Simulation summary

crystal & symmetry & method & K$_{0}$ [GPa] \\
\hline
Ru$_{2}$O$_{5}$ & C2/m, no. 12 & MACE-MPA-0 (machine-learned potential) & 89 \\
Ag$_{4}$Pd$_{5}$ & I4/mmm, no. 139 & PET-MAD-S 1.6 (machine-learned potential) & 125 \\